According to DFT-HSE06, TaMnO2F4 [P4/mmm] (m/n superlattice, m = 1, n = 1) (remark: doubtful: it includes the strain energy of another functional's geometry) has a formation energy of -2.68 eV/atom.